Calculated properties

hexagonal MoSi₂(101̄1) slab with a layer of I adatoms on its Si-terminated surface, 1.07 nm² cell by optB88-vdW//rev-vdW-DF2 (remark: not checked against measurements; the surface itself rearranges) => mean formation energy per adsorbate at 7.5 per nm², against I2(g) -1.13 eV, mean formation energy per adsorbate at 8.4 per nm², against I2(g) -1.03 eV
N_O defect in a-In-Ga-Zn-O with a cation ratio of In:Ga:Zn = 5:1:3, at an O site originally bonded to Zn at 1.91 Å, Zn at 1.98 Å, In at 2.16 Å, In at 2.23 Å, Fermi level at the conduction band minimum, against ½N2 and ½O2 by HSE06 (remark: a learned potential made the glass; not checked against measurements, and a related check on crystals missed; a single hole may be bound too weakly; one site in one model) => charged-state formation energy (q = 0) 4.93 eV
gaseous AlBr3, name: aluminium tribromide by binary-encounter-Bethe (BEB) theory on Hartree-Fock orbitals with an ωB97M-V threshold (remark: not checked against measurements) => total electron ionization cross section at 100 eV 12.9 Å², total electron ionization cross section at 200 eV 9.59 Å², total electron ionization cross section at 500 eV 5.34 Å², total electron ionization cross section at 1000 eV 3.17 Å²
electron-attachment-induced fragmentation of vapor-phase FeF₂ into FeF⁻ and neutral F by B2GP-PLYP-D3(BJ)//ωB97X-D3(BJ) (remark: not checked against measurements) => thermodynamic threshold (T = 0 K) 4.37 eV
C-decorated Σ13 [001](320) symmetrical tilt boundary in fcc copper, interstitial, 4.34 solute atoms per nm² by LAK + Landauer transport (remark: the same calculation in r2SCAN missed its lab check on pure metals' clean boundaries; may not be converged) => change in specific resistance relative to the clean grain boundary 0.554 fΩ m², RA product 0.674 fΩ m², mean electron reflectance 43.9 %, G/A (Landauer) 0.6520 ×10¹⁵ S/m²
amorphous SiO2 with one OH group to six Si (modelled as Si36O75H6), reaction Si-OH + H2O → Si-OH + H2O of one molecule with one Si-OH bond, at one 1.62 Å bond picked for a low product, with the attacked Si bonded to 4 O, and the leaving O to 1 H and 1 Si at an angle of 116° to the bond by r2SCAN+rVV10 (remark: the glass is a bond-switching model; leaves out any barrier to the bond's final parting) => ZPE of the transition state minus that of the free gas and the empty glass 0.03 eV
amorphous SiO₂ surface bearing 4.1 OH groups per nm², reaction O-H* + Si(nBu)(OH)3 → O-Si(nBu)(OH)2* + H2O (Si(nBu)(OH)3 = butyltrihydroxysilane), 1.45 nm² cell by ωB97M-V//r2SCAN+rVV10 with a CCSD(T) cluster correction (remark: r2SCAN+rVV10 missed its lab check on barriers; one patch of a glass that a learned potential made; the slab has a lower form) => transition-state level, with the zero of energy at the separated reactants -0.01 eV
MoF₂ adsorbed on the (110) facet of Mo₅Si₃ with Si as the terminating layer by r2SCAN+rVV10//rev-vdW-DF2 (remark: the same calculation in rev-vdW-DF2 missed its lab check) => E_f [reference phases: Mo(s), HF(g), H₂(g)] -1.28 eV
amorphous InGaZnO₄, O atom (bonded to 1 In, 1 Ga and 2 Zn; 2.53 Å from the defect) at interstitial H (charge -1; as H on metal; nearest metals Zn at 1.7 Å, In at 1.9 Å, Zn at 2.4 Å, In at 3.1 Å and Ga at 3.5 Å) by HSE06 on r2SCAN geometries (remark: such values missed their lab check; a learned potential made the glass; usually not the lowest form at this charge) => ¹⁷O NMR quadrupolar coupling parameter C_Q 3.18 MHz
Langmuir–Hinshelwood step NH₃* + Br* → NH₂* + HBr* on the Al-terminated (110) face of γ-TiAl by harmonic transition-state theory on RPBE//rev-vdW-DF2 (remark: a lower minimum lies just before the saddle) => log₁₀(k1/s⁻¹), forward step, per site with θ = 1 for each adsorbed reactant, T = 200 °C -2.8, log₁₀(k1/s⁻¹), forward step, per site with θ = 1 for each adsorbed reactant, T = 300 °C -0.2, log₁₀(k1/s⁻¹), forward step, per site with θ = 1 for each adsorbed reactant, T = 400 °C 1.6
Ru₂Al₃ (space group I4/mmm), V_Ru–Cl complex by r2SCAN+rVV10 on rescaled r2SCAN geometries (remark: not checked against measurements) => log10 of the vacancy-to-host-atom ratio at which half of the chlorine is trapped at 100 °C -43.1, log10 of the vacancy-to-host-atom ratio at which half of the chlorine is trapped at 400 °C -24.1, log10 of the vacancy-to-host-atom ratio at which half of the chlorine is trapped at 800 °C -15.4
atomic N adsorbed on Si0.5Ge0.5(100)-(2×1), with one H on each dimer atom, coverage 0.82 per nm², reacted: NH (with H from the surface, on Si) by HSE06-D3//r2SCAN+rVV10 (remark: not checked against measurements; one random arrangement of the alloy; other products may be lower) => ΔE_ads, reactive, from the gas phase (exothermic < 0) -4.67 eV
decomposition of adsorbed CCHCHCHCHC to adsorbed CHCHCHC and adsorbed CHC on the Mo(110) surface by RPBE//rev-vdW-DF2 (remark: not checked against measurements) => ΔrE for separately adsorbed species -0.90 eV
gas-phase dissociative ionization e⁻ + Mg(OH)(OEt) → Mg(OEt)⁺ + OH + 2 e⁻ by PBE0-D3(BJ)//ωB97X-D3(BJ) (remark: not checked against measurements) => thermodynamic threshold (T = 0 K) 11.74 eV
molecular H₂ interstitial defect in amorphous InGaO (In/Ga = 1/1) by HISS (remark: a learned potential made the glass; not checked against measurements) => σ of the lowest single-step Ea over void-adjacent sites (H₂ → M–H + O–H, q = 0) 0.21 eV, site-to-site standard deviation of the lowest activation energy for a single H₂ hop (sites beside voids, charge 0) 0.45 eV
the gas-phase reaction GeH3(NiPr2) → GeH3(NHiPr) + propene by transition-state theory on r2SCAN-D4//PBE0-D3(BJ) (remark: not checked against measurements) => log10(k∞/s⁻¹) at 200 °C -15.0, log10(k∞/s⁻¹) at 300 °C -10.0, log10(k∞/s⁻¹) at 400 °C -6.5
product complex of the gas-phase protolysis Ir(acac)(CO)2 + HI → IrI(CO)2 + Hacac, singlet; Hacac: acetylacetone (enol), acac: acetylacetonate by ωB97X-D3(BJ) => scissile Ir–O bond distance 2.12 Å, Ir–O Mayer BO (bond cleaved in the reaction) 0.28, scissile H–I bond distance 4.13 Å, H–I Mayer BO (bond cleaved in the reaction) 0.00, iridium–iodine distance for the bond that the reaction forms 2.62 Å, Mayer bond order of the new Ir–I bond made by the reaction 0.76
the gas-phase dissociative electron attachment e⁻ + BMe2Et → BMe2⁻ + C2H5 by CCSD(T)//ωB97X-D3(BJ) (remark: not checked against measurements) => thermodynamic threshold (T = 0 K) 4.10 eV
amorphous 2:2:1 indium-gallium-zinc oxide, Ga atom (bonded to 4 O; to 5 O without the defect; 3.73 Å from the defect) at interstitial H (charge -1; as H on metal; nearest metals Ga at 1.6 Å, Ga at 2.4 Å, Zn at 2.5 Å, Zn at 3.0 Å and In at 3.5 Å) by LAK on r2SCAN geometries (remark: such values missed their lab check; a learned potential made the glass; usually not the lowest form at this charge; includes a lasting rearrangement of the glass; the sign means little, as η is near 1) => gallium-71 quadrupolar coupling C_Q -14.3 MHz
an O vacancy in amorphous In-Ga-Zn oxide (In:Ga:Zn = 4:2:3), 168-atom sample no. 1, Fermi level at the conduction band minimum, against ½O2 by HSE06 (relaxed in HSE06) (remark: a learned potential made the glass; not checked against measurements) => formation energy at the most stable site in charge state 0 2.71 eV
scandium trialuminide (space group Pm3̄m), freestanding 3.06-nm-thick (100)-oriented thin film, 15 atomic layers, both faces Al-terminated, 300 K, current along [010] by PBEsol on rescaled r2SCAN geometries (remark: not checked against measurements) => conductance per unit width in the ballistic limit (Fermi energy shifted by -0.2 eV) 21.0 G₀/nm, conductance per unit width in the ballistic limit (Fermi energy shifted by -0.1 eV) 20.7 G₀/nm, conductance per unit width in the ballistic limit (Fermi energy shifted by +0.1 eV) 19.6 G₀/nm, conductance per unit width in the ballistic limit (Fermi energy shifted by +0.2 eV) 19.4 G₀/nm
H adatom on the Ru(0001) surface with an initial CO areal density of 3.8 nm⁻², 1.59 nm² cell by RPBE//rev-vdW-DF2 (remark: the same calculation in rev-vdW-DF2 missed its lab check on clean surfaces; the clean surface's cell may differ in width) => ΔE_ads relative to the clean surface (positive = weaker adsorption) 0.08 eV
YAlSi (space group Cmcm), r2SCAN structure, axes a < c < b by LAK => ballistic-limit conductance per cross-sectional area, current crossing the (001) plane 0.368 ×10¹⁵ S/m², ballistic-limit conductance per cross-sectional area, current crossing the (100) plane 0.503 ×10¹⁵ S/m², ballistic-limit conductance per cross-sectional area, current crossing the (010) plane 0.260 ×10¹⁵ S/m², ballistic-limit conductance per cross-sectional area, current crossing the (110) plane 0.477 ×10¹⁵ S/m², ballistic-limit conductance per cross-sectional area, current crossing the (101) plane 0.452 ×10¹⁵ S/m², ballistic-limit conductance per cross-sectional area, current crossing the (011) plane 0.356 ×10¹⁵ S/m²
gas-phase dissociation BBr3(thf) → BBr2(thf) + Br, thf: tetrahydrofuran by ωB97M-V//ωB97X-D3(BJ) (remark: not checked against measurements) => energy required to break the bond at T = 0 K 4.20 eV
the Σ61 (11 1 0)[001] symmetric tilt grain boundary in bcc Ta by PBEsol + Landauer transport (remark: the same calculation in r2SCAN missed its lab check) => RA product 0.303 fΩ m², mean electron reflectance 35.5 %, G/A (Landauer) 1.171 ×10¹⁵ S/m²
the gas-phase reaction Zr(N(CH3)2)4 → Zr(N(CH3)2)3 + N(CH3)2 by RPBE//PBE0-D3(BJ) (remark: not checked against measurements) => enthalpy of reaction at 298 K 303.4 kJ/mol
R3m InGaZnO₄ with 11.1% of the Ga atoms replaced by Nb (1.4×10²¹ cm⁻³), crystal with Ga and Zn in separate layers, periodic array of neutral dopants, at the undoped r2SCAN lattice, site symmetry m by r²SCAN (remark: not checked against measurements; another form is close in energy, and other methods may prefer it) => magnetic moment per dopant atom 1.01 μ_B, mean linear eigenstrain of the cell 0.551 %, stress-free strain along c 0.475 %, relative linear expansion perpendicular to c expected on cell optimization 0.589 %, dopant-induced linear strain normalized to dopant density 4.04 Å3, calculated ΔEg from dopant-induced strain only -0.062 eV
gas-phase dissociative electron attachment e⁻ + HfEtCl2 → HfEtCl⁻ + Cl by ωB97M-V//ωB97X-D3(BJ) (remark: not checked against measurements) => thermodynamic threshold (T = 0 K) 4.42 eV
nickel monosilicide (space group Pnma), MnP-type structure, axes b < a < c, in tension along [010], other stresses relaxed by r²SCAN => strain energy at 18.8% tensile strain 125.6 meV atom⁻¹, strain energy at 20% tensile strain 136.4 meV atom⁻¹
beta-silicon nitride, C interstitial (Cᵢ), charge +1, spin 1/2, about C1 symmetry, nucleus: C with 2 N at 1.36 to 1.50 Å and 1 Si at 1.82 Å, part of the defect and with the most spin by PBEsol on HSE06 geometries => ¹³C Fermi contact term a 66.6 MHz, dipolar ¹³C hyperfine coupling constant T (A∥ = a_iso + 2T) 63.9 MHz, spin-up minus spin-down electron count in the atom's Voronoi cell 0.602 electrons
gas-phase DEA pathway of SeH(NH₂) with SeH⁻ as the ionic fragment and NH₂ as the neutral fragment by ωB97M-V//ωB97X-D3(BJ) (remark: not checked against measurements) => thermodynamic threshold (T = 0 K) 0.25 eV
t-ZrO₂:Y (P42/nmc) with 18.8% Y on the cation sublattice and 4.69% charge-compensating V_O on the O sublattice, stress-free, one quasi-random Zr26Y6O61 cell by LDA (remark: not checked against measurements; the tetragonal cell is distorted, and is tetragonal only on average; nearer to cubic than to tetragonal) => calculated energy band gap (counting any defect levels) 3.77 eV